Calculated properties

r2SCAN ΔSCF run on TaN(001)–amorphous Al2O3–TaN(001) junction with O added at an areal density of 4.8 nm⁻², O atom (bonded to 3 Al at 1.74 to 1.84 Å; 4.3 Å into the amorphous Al2O3 from the electrode's outer plane) in a stack (remark: atoms' shifts narrowly missed their lab check; one small model of the interface; the stack has a lower, rebuilt form; the oxide's binding energies are probably too high) finished: core-level O 1s binding energy (from the Fermi level, calibrated to one measured line) = 531.41 eV
RPBE//rev-vdW-DF2 run on the reaction Ti(CH3)Cl3* → Ti(CH2)Cl3* + H* on Si-terminated C54-TiSi2(111) finished: activation barrier from the adsorbed reactant = 1.23 eV, energy of the transition state relative to the gas-phase reactant = 1.32 eV